Simulation summary

## Ir3Ru3V2 (Pm, monoclinic), neutral iridium vacancy (site 2 of 3), simulation box of 32 atoms
PBEsol results
density of states within about 0.4 eV of the Fermi level: 0.973 states/eV per atom